Compound; Symmetry; Theory; Remark; Formation energy [eV/atom]; experiment
ordered Mg₀.₅Cd₀.₅SO₄; No. 38; DFT-PBEsol; -; -1.7; -
O₆PtSSr₂; No. 12; DFT-PBE; doubtful: it includes the strain energy of another functional's geometry; -1.6; -
La2Lu2N3F3; Pm; DFT-r2SCAN; -; -2.8; -
Cr₄HfO₁₅Pb₅; No. 35; PBE+U; -; -2.0; -
C-type Gd₂O₃; -; MACE-MPA-0 (machine-learned potential); -; -3.6; formation enthalpy = -1817 kJ/mol
GeO₄Ti; No. 216; SevenNet-l3i5 (machine-learned potential); -; -2.3; -
Bi₂DyFO₄; No. 123; SevenNet-l3i5 (machine-learned potential); -; -2.2; -
ReS₈V₂W; No. 187; PBE+rVV10L; doubtful: it includes the strain energy of another functional's geometry; -0.8; -
Cu₂GaO₄Sc; No. 149; DFT-PBE; doubtful: it includes the strain energy of another functional's geometry; -1.8; -
EuIn2Si2; P4mm; DFT-PBEsol; -; 0.0; -
FeNO₂Sr; No. 123; DFT-PBE; -; -1.2; -
SnCdSTe; R3m; PET-OMat-S (machine-learned potential); -; -0.3; -
Ga7AlP2As6; R3; DFT (LDA); doubtful: it includes the strain energy of another functional's geometry; -0.2; -
TiTaMo4; Amm2; DFT-PBE; -; -0.1; -
NbO₆RbW; No. 74; DFT-r2SCAN; -; -2.6; -
Na3VP2O8; C2/c; PBE+U; -; -2.7; -
Si₄VZr; No. 3; DFT-r2SCAN; -; -0.4; -
PtSe₄Sn; No. 10; DFT (LDA); doubtful: it includes the strain energy of another functional's geometry; -0.4; -
ordered Al₀.₅Ga₁.₅O₃; No. 6; LAK; doubtful: it includes the strain energy of another functional's geometry; -2.3; -
CoH₂Zr; No. 65; PET-OMat-S (machine-learned potential); -; -0.3; -
HfNb₃O₈; No. 71; DFT-PBE; -; -2.8; -
GeS₄Sb₂; No. 166; DFT (LDA); -; -0.1; -
NbO₆Pb₂Sb; No. 38; SevenNet-0 (machine-learned potential); -; -1.7; -
CoNiRu₂Si₈; No. 8; DFT-PBEsol; -; -0.5; -
Ir₂PtRuSi₈; No. 25; DFT-PBE; -; -0.4; -
AgCu₂Sn; No. 187; RPBE; -; 0.2; -
InO₃Sc; No. 161; DFT-PBEsol; -; -2.6; -
LiNa₂O₃V; No. 58; PBE+U; -; -1.9; -
BiCuSe₂; No. 166; DFT-r2SCAN; -; -0.2; BiCuSe2 (phase not stated): formation enthalpy = -105.9 kJ/mol, or -0.2744 eV/atom (298 K, EMF)
Ga₃O₆Sc; No. 8; rSCAN; doubtful: it includes the strain energy of another functional's geometry; -2.6; -
ordered Ge₀.₃₇₅Si₀.₆₂₅; No. 38; PET-MAD-S 1.6 (machine-learned potential); -; 0.0; -
B₃Fe₁₅Gd₂Pt₂; No. 166; PBE+U; -; -0.1; -